DFT (PBEsol) run on titanite (CaTiSiO5) (C2/c, No. 15), neutral Vac_{Ca}, 32-atom supercell, referenced to the pure elements finished: formation energy = 10.10 eV
optB88-vdW run on Pd1 Si2 Ti1 (Pmc2_1, No. 26), (010) slab, 4.8 Å thick film finished: ionization potential = 4.72 eV
DFT (PBEsol) run on Ge1 O8 Si3 (Cmmm, No. 65), neutral Vac_{Si} (site 2 of 2), 24-atom supercell, referenced to the pure elements finished: formation energy = 14.23 eV
rSCAN run on BaHCl (P4/nmm), (100) surface, 6.6 Å film (remark: doubtful: it includes the strain energy of another functional's geometry) finished: surface energy = 0.51 J/m²
GLLB-SC run on Ga2 S1 Se1 (P6_3mc, No. 186), sheet, 1 layer thick finished: mean electron effective mass = 0.51 electron masses
DFT-LDA run on Cu1 Pt1 Sn2 (Pnnm, No. 58), (010) slab, 3.5 Å thick film finished: theoretical band gap = 0.00 eV
DFT-LDA run on As3 Ga2 In3 N2 (Cm, No. 8) finished: formation energy = -0.16 eV per atom
DFT (PBEsol) run on Nb1 O4 W1 (Cmmm, No. 65), (100) slab, 10.5 Å thick film finished: surface energy = 1.65 J/m²
r2SCAN meta-GGA run on GeSi15 (Amm2), B substituting for Si (site 4 of 8), 1 in 30 (remark: doubtful: it includes the strain energy of another functional's geometry) finished: substitution energy = 0.92 eV
rev-vdW-DF2 run on SnGeSe2 (Pmc21), sheet, 2 layers (remark: doubtful) finished: ionization potential = 4.94 eV
DFT (PBE) run on chalcopyrite CuAlSe2, (110) slab, 8.0 Å thick film finished: mean distance to the nearest neighbour = 2.374 Å, distance between the film's outermost nuclei = 6.798 Å, shortest distance between two atoms = 2.322 Å
DFT-LDA run on Nb1 S6 W2 (Cm, No. 8), sheet, 1 layer thick finished: work function = 6.02 eV
DFT-LDA run on S2 Ti1 (P-3m1, No. 164), sheet, 1 layer thick finished: work function = 5.99 eV
r²SCAN+D4 run on H4MgZnO4 (C2/m), Cu substituting for Mg, 1 in 4 finished: net spin moment of the cell = 1 μB, largest spin moment on one atom = 0.713 μB
DFT (PBE) run on Hf2 N2 S1 (P-3m1, No. 164), C_{N}, doped with 8.33% carbon finished: lattice constant a = 3.597 Å, lattice constant c = 6.434 Å, mean distance from the doped site to its 4 nearest neighbours = 2.165 Å, change in volume per atom = 0.616 %
PBEsol+D3(BJ) run on Bi2 K1 (I4_1/amd, No. 141), (001) biaxial strain, ε∥ = +3.6% (remark: doubtful) finished: density of states within about 0.4 eV of the Fermi level = 0.496 states/eV per atom